| formula | case | method | remark | Bader charge of the attacked B [e] | Bader charge of the leaving C [e] | Bader charge of the molecule's Br [e] | Bader charge of the transferred H [e] |
|---|---|---|---|---|---|---|---|
| non-crystalline SiBCN with 8 atom % H (represented by Si28B24N54C8H10) | reaction B-C + HBr → B-Br + H-C of one molecule with one B-C bond, at one 1.55 Å bond picked as typical, with the attacked B bonded to 2 N and 1 C, and the leaving C to 2 B and 2 Si at angles of 99°, 111° and 118° to the bond, in the product | r2SCAN+rVV10 | the glass is a bond-switching model; the molecule splits at another bond first | 2.12 | -2.12 | -0.62 | 0.00 |